{"formula": "the aqueous cleavage of the Ti-O bond of Ti(OH)3-OTi(OH)3 (a cluster model of TiO2) by HBr", "case": "3 further explicit waters, etchant at 1 mol/L, its parts already together, a path on which the metal first binds the new group", "xc": "r2SCAN-D4/SMD//B3LYP-D4", "remark": "this method missed its lab check; no saddle was found, so a constrained structure stands in for it; includes the metal's uptake of water; the metal may hold too few waters; forms with a further bridge, which can be much lower, were left out", "G_rel(TS2) at 25 °C (Ti–O bond rupture, isolated reactants = 0) [kJ/mol]": 23.5}